[revPBE+D3(BJ)] t-SnBaF₄, nanosheet, 1-layer: electron affinity = 1.18 eV
[PBE+D3(BJ)] TaScSe₂Te₂ [P3m1], Bi atom occupying a Te lattice site (next to 3 Ta), 25% Bi-doped: lattice parameter a = 3.511 Å, c = 13.78 Å, ⟨d_NN⟩ (dopant site, 3-fold coordination) = 3.108 Å, change in cell volume per atom = -1.148 %
[GGA-PBE] cesium platinum carbide (Cs₂PtC₂) [P3̄m1], (112̄0) slab, 11.5 Å thick film: ionization potential = 1.90 eV
[r²SCAN] ferruccite (NaBF4) [Cmcm], (001) surface, 13.8 Å film: surface energy γ = 0.19 J/m²